{"compound": "lithium nickelate (LiNiO2)", "space_group": "P4/mmm", "method": "GGA-PBEsol", "remark": "doubtful", "ΔE vs. R-3m order [meV/atom]": 146.6}
{"compound": "Zr2CN", "space_group": "Fd-3m", "method": "LAK", "remark": "doubtful: it includes the strain energy of another functional's geometry", "ΔE vs. R-3m order [meV/atom]": 0.220}
{"compound": "hafnium zirconium carbide HfZrC2", "space_group": "P4/mmm", "method": "GGA-PBE", "remark": "doubtful: it includes the strain energy of another functional's geometry", "ΔE vs. R-3m order [meV/atom]": 0.962}
{"compound": "manganese nickel sulfide MnNiS2", "space_group": "P4/mmm", "method": "MACE-MPA-0 (machine-learned potential)", "ΔE vs. R-3m order [meV/atom]": -10.43}
{"compound": "scandium gallium nitride ScGaN2", "space_group": "Fd-3m", "method": "GGA-PBE", "remark": "doubtful: it includes the strain energy of another functional's geometry", "ΔE vs. R-3m order [meV/atom]": 5.418}
{"compound": "In2CO", "space_group": "Imma", "method": "DFT-LDA", "remark": "doubtful: it includes the strain energy of another functional's geometry", "ΔE vs. R-3m order [meV/atom]": -17.07}
{"compound": "intermetallic PdPt", "space_group": "Fd-3m", "method": "MACE-MPA-0 (machine-learned potential)", "ΔE vs. R-3m order [meV/atom]": 0.083}
{"compound": "B2 CoFe", "space_group": "Pm-3m", "method": "GGA-PBEsol", "remark": "doubtful: it includes the strain energy of another functional's geometry", "ΔE vs. R-3m order [meV/atom]": -104.2}
{"compound": "intermetallic TlIn", "space_group": "Fd-3m", "method": "r2SCAN+rVV10", "remark": "doubtful: it includes the strain energy of another functional's geometry", "ΔE vs. R-3m order [meV/atom]": -0.023}
{"compound": "vanadium niobium carbide VNbC2", "space_group": "Fd-3m", "method": "DFT-LDA", "remark": "doubtful: it includes the strain energy of another functional's geometry", "ΔE vs. R-3m order [meV/atom]": 1.050}
{"compound": "strontium tin selenide SrSnSe2", "space_group": "Fd-3m", "method": "GGA-PBEsol", "remark": "doubtful: it includes the strain energy of another functional's geometry", "ΔE vs. R-3m order [meV/atom]": -0.032}
{"compound": "Sn2SSe", "space_group": "Imma", "method": "revPBE", "ΔE vs. R-3m order [meV/atom]": 4.450}
{"compound": "magnesium zinc oxide MgZnO2", "space_group": "Imma", "method": "r²SCAN", "ΔE vs. R-3m order [meV/atom]": -1.206}
{"compound": "intermetallic RhCo", "space_group": "Imma", "method": "DFT-LDA", "remark": "doubtful: the cells may be in different spin or electronic states, so their differences needn't come from the stated change", "ΔE vs. R-3m order [meV/atom]": 3.980}